First-principles data

Compound & Symmetry & System & Theory & Remark & Surface energy [J/m²] \\
\hline
pyrochlore La2Hf2O7 & Fd-3m, cubic & (111) face & DFT-r2SCAN & may be polar & 1.57 \\
cubic ScNi & Pm-3m, cubic & (221) face, treated as non-magnetic & DFT-PBEsol & - & 1.67 \\
Pd4AlSi & Pnma & (001) surface & DFT-r2SCAN & - & 1.57 \\
TiMo2B2 & P4/mbm & (301) surface & DFT-r2SCAN & - & 3.37 \\
Ba3Sn5 & Cmcm & (110) surface & DFT-PBEsol & - & 0.52 \\
rhombohedral Li3Ag3Sn & R3m, rhombohedral & (10-14) face & r2SCAN+rVV10 & - & 0.90 \\
hexagonal DyHI2 & P6_3/mmc, hexagonal & (0001) face & r2SCAN+rVV10 & - & 0.13 \\
Hf3Co2Si3 & Cmcm & (001) surface & DFT-r2SCAN & - & 2.28 \\
monoclinic Tl2Pb2Te3 & C2/c, monoclinic & (021) face & r2SCAN+rVV10 & - & 0.32 \\
monoclinic Y2Ir2Ge & C2/c, monoclinic & (001) face & DFT-r2SCAN & - & 1.44 \\
monoclinic Ca8Mg8(AsO4)7(PO4)F8 & C2, monoclinic & (001) face & DFT-r2SCAN & may be polar & 1.20 \\
TiV8W3 & P3m1 & (01-11) surface & DFT-r2SCAN & - & 3.09 \\
FeSi-type CoSi & - & (110) face, treated as non-magnetic & DFT-r2SCAN & - & 2.17 \\
monoclinic Th2CI3 & C2/m, monoclinic & (100) face & r2SCAN+D4 & - & 0.16 \\
monoclinic Cu2Nb8O21 & C2/m, monoclinic & (110) face & DFT-r2SCAN & - & 0.91 \\
monoclinic Ti8Si & C2/m, monoclinic & (110) face & DFT-PBEsol & - & 2.06 \\